Computed values

DD-RSH-CAM gives a Ca_Si center in 4H-silicon carbide (space group P6_3mc) (site 2a, first coordination shell 4 × C, average site–C distance 1.88 Å) (remark: this charge state isn't settled) a Ca–C nearest-neighbour bond length for charge +2 of 2.26 Å and a Ca displacement from the ideal lattice site, charge state +2 of 0.11 Å.